Q: What does HSE06-D3(BJ)//r2SCAN+rVV10 give for the reaction O-H* + Si(nPr)Cl3 → O-Si(nPr)Cl2* + HCl (first ligand exchange) on hydroxylated α-cristobalite SiO₂(101) with 4.9 single silanols per nm² (surface cell area 1.63 nm²) (remark: r2SCAN+rVV10 missed its lab check on barriers; a higher saddle may lie on the way)?
A: The barrier height referenced to the adsorbed state is 0.84 eV, the energy of the transition state above the separated reactants is 0.13 eV, the backward barrier from the adsorbed products is 1.21 eV and the energetic span δE, max(E_j − E_i) with state j after state i, desorption included is 0.84 eV.

Task: estimate the r2SCAN+rVV10 result for B-doped layered hexagonal GaN (16.7% of cation sites, layers held flat) (cell and ions relaxed to zero stress, single Ga₄₀B₈N₄₈ SQS cell) (remark: not checked against measurements).
Answer: lattice parameter a 3.121 Å and lattice constant c 5.159 Å

Task: estimate the rev-vdW-DF2//r2SCAN+rVV10 result for the reaction InCl3* → In vacancy + InCl3(g) at a top In atom (originally bonded to 6 F) on (011̄2) InF₃ (surface unit cell of 1.17 nm²) (remark: not checked against measurements; a state may be metastable).
Answer: E_des of the etch product 2.87 eV

Task: estimate the a mean-field microkinetic model on RPBE//rev-vdW-DF2 (worse than guessing on published processes) result for thermal ALD of CuAl2 on Al-terminated θ-CuAl2(001) from Cu(hfac)(vtms), then Al(CH3)3, then H2 (doses: 10 Pa for 2 s then 100 Pa for 10 s then 100 Pa for 10 s, with 5 s purges, hfac: hexafluoroacetylacetonate, vtms: vinyltrimethylsilane, SiC5H12) (remark: this model missed its lab check; the model has no sink for the precursor's carbon, so any that stays limits growth; saturation is unsure, as dense layers rebuild the surface; no growth of CuAl2, with solid C favoured; that may be false, as this functional puts deposition too far uphill).
Answer: net Al atom uptake per ALD cycle at 100 °C 0.00 atoms/nm², net Cu atom uptake per ALD cycle at 100 °C 0.00 atoms/nm², net Al atom uptake per ALD cycle at 200 °C 0.00 atoms/nm² and net Cu atom uptake per ALD cycle at 200 °C 0.00 atoms/nm²

Q: What does ωB97M-V/SMD//B3LYP-D4 give for the aqueous reaction of H₃PO₄ with Si(OH)₃–NH₂ (a molecular model of silicon nitride) to cleave the Si–N linkage (1 M etchant, 2 more waters treated explicitly, associative channel) (remark: this method missed its lab check)?
A: The electronic energy of the entrance-channel complex relative to the separated-reactant asymptote is -76.9 kJ/mol, the electronic energy change from the separated reactants to the first transition state (forming the Si-O bond) is -70.4 kJ/mol, the E_elec rel. to isolated reactants (INT, adduct) is -115.2 kJ/mol, the electronic energy of the second saddle point (Si-N breaking) relative to the separated-reactant asymptote is -75.3 kJ/mol and the ΔE_elec of the product complex vs. separated reactants is -140.1 kJ/mol.

Q: What does optB88-vdW//rev-vdW-DF2 give for the reaction SiH2Cl2* → SiH2Cl* + Cl* on Si-terminated C54-TiSi2(111) precovered with 10.3 Cl per nm² (1.36 nm² surface supercell) (remark: not checked against measurements; the surface itself rearranges; the layer rearranges into a lower form than its reference; an adsorbed state may be short-lived; the layer has a lower arrangement that the search missed; may include a further rebuilding of the surface)?
A: The surface reaction energy ΔE, each adsorbate in its own cell is 0.22 eV.

Q: What does HSE06 on r2SCAN geometries give for an In atom (bonded to 5 O; 3.01 Å from the defect) at interstitial H (charge +1; as a hydroxyl; nearest metals Ga at 2.5 Å, Zn at 2.7 Å, In at 2.9 Å, Ga at 3.0 Å and In at 3.0 Å) in a-InGaZnO₄ (low density, 5.24 g/cc) (remark: such values missed their lab check, which had only other elements; a learned potential made the glass)?
A: The ¹¹⁵In C_Q is -170 MHz.

Q: What does B2GP-PLYP-D3(BJ)//ωB97X-D3(BJ) give for the gas-phase dissociative electron attachment e⁻ + MoCl2(PMe3) → MoCl(PMe3) + Cl⁻ (remark: not checked against measurements)?
A: The thermochemical threshold at 0 K is 0.59 eV.

Q: What does PBE0-D3(BJ)//ωB97X-D3(BJ) give for gaseous RhO(acac)(CO) (acac: acetylacetonate) (remark: the singlet is spin-contaminated, so the true gap may be twice this)?
A: The energy of the singlet state with respect to the triplet state is 29.8 kJ/mol.

Q: What does DFT-HSE06 give for a vacancy of Ti in tetragonal SrTiO3 (I4/mcm) (charge -1, spin 1/2, about C1 symmetry, nucleus: O with 1 Ti at 1.76 Å and 4 Sr at 2.58 to 2.71 Å, 3.47 Å from the atom with the most spin) (remark: this charge is never the stable one; the state is in doubt; some of the distortion may be the host's own)?
A: The p contribution to the site's PAW-sphere spin magnetisation is 0.007 electrons.

Task: estimate the transition-state theory with Eckart tunneling on r2SCAN-D4//ωB97X-D3(BJ) result for the gas-phase addition pathway from WOF₄ + HI to W(OH)F₄I (remark: not checked against measurements; may be far slower at low pressure).
Answer: log10 k at 100 °C (high-pressure limit, k in cm³ molecule⁻¹ s⁻¹) -23.8, log10 k at 200 °C (high-pressure limit, k in cm³ molecule⁻¹ s⁻¹) -21.6, log10 k at 300 °C (high-pressure limit, k in cm³ molecule⁻¹ s⁻¹) -20.1 and log10 k at 400 °C (high-pressure limit, k in cm³ molecule⁻¹ s⁻¹) -19.0

Task: estimate the DD-PBE0 result for a-In-Ga-Zn-O (In:Ga:Zn = 1:3:6) containing an O_i defect (at a site where it rests at charge 0 as a peroxide ion, with O bonded to Ga at 1.93 Å, Ga at 1.95 Å, and O bonded to Zn at 1.97 Å, Zn at 2.05 Å, Fermi level at the conduction band minimum, against ½O2) (remark: a learned potential made the glass; not checked against measurements, and a related check on crystals missed; one site in one model).
Answer: formation energy at charge 0 0.97 eV and formation energy at charge -2 -2.39 eV